DFT results

| Compound | Space group | Case | Method | Static εr | experimental value |
|---|---|---|---|---|---|
| CaAlNO | Pmc21 | - | r²SCAN+D3(BJ)-ATM | 8.9 | - |
| LaScO3 | P21/m | - | DFT (PBEsol) | 15.4 | LaScO3 (Pnma): static permittivity 30 (298 K) |
| YNaK2I6 | R3, rhombohedral | - | r2SCAN meta-GGA | 6.8 | - |
| HfSrO3 | Cmcm, orthorhombic | under biaxial strain of -1% in the (001) plane | DFT (PBEsol) | 40.4 | unstrained HfSrO3 (Pnma): static permittivity 28 (single crystal) |